Within DFT-r2SCAN, NiZn2 (Cmm2) is found to have a G of 46 GPa and an E-modulus of 125 GPa. Within DFT-r2SCAN, V3Rh2B4 (Immm) is found to have a G of 148 GPa and an E-modulus of 374 GPa. Cr3Fe (P4/mmm) was studied in DFT-r2SCAN (remark: the magnetic order is undecided), where its total magnetic moment per atom equals 0.50 Bohr magnetons per atom. RaCu<sub>2</sub>TiS<sub>4</sub> (Ama2, #40) was studied in r2SCAN+rVV10, where its bulk modulus B<sub>0</sub> equals 47 GPa. Within DFT-r2SCAN, the (10-12) surface of VReSi4 (P6422) is found to have an E<sub>surf</sub> of 2.00 J m⁻². NaNb<sub>3</sub>N<sub>4</sub> (P6<sub>3</sub>/mmc, #194) was studied in DFT-r2SCAN, where its volume equals 11.3 A^3/atom. Within r2SCAN+rVV10, Ru<sub>2</sub>GaAs (P2<sub>1</sub>, #4) is found to have a total magnetic moment per atom of 0.00 Bohr magnetons per atom. Ba<sub>8</sub>Ag<sub>2</sub>SnTe<sub>5</sub> (I4/mmm, #139) was studied in r2SCAN+rVV10, where its mass per unit volume equals 5.01 g/cm³, its energy relative to competing phases equals 157 meV per atom and its cohesive energy equals 3.87 eV per atom.